Computed values

Calculations on Pd4AgAu3 [P2/m, #10] with r²SCAN yield an elastic stiffness C11 of 235 GPa, an elastic stiffness C12 of 105 GPa, an elastic stiffness C13 of 144 GPa, an elastic stiffness C22 of 230 GPa, an elastic stiffness C23 of 148 GPa and an elastic stiffness C33 of 193 GPa.

Calculations on K2Al2Si3O10 [Fdd2] with r²SCAN yield a nearest-neighbour bond length d(Si–O) of 1.61 Å, a nearest-neighbour bond length d(Al–O) of 1.74 Å and a nearest-neighbour bond length d(K–O) of 2.78 Å.

Calculations on Y4Pt3Ga16 [P4/mmm, #123] with r²SCAN yield a number of electrons in occupied 4p states per Ga atom of 2.1 and an E_F-referenced center of mass of the occupied Ga 4p partial DOS of -3.94 eV.

With r2SCAN+U, we obtain for FeHfSbO6 [P42nm, #102] a number of electrons in occupied 3d states per Fe atom of 5.6, an occupied Fe 3d band center relative to the valence band maximum of -5.83 eV, a number of electrons in occupied 5d states per Hf atom of 1.6, an occupied Hf 5d band center relative to the valence band maximum of -3.50 eV, a number of electrons in occupied 5s states per Sb atom of 0.7 and an occupied Sb 5s band center relative to the valence band maximum of -8.17 eV.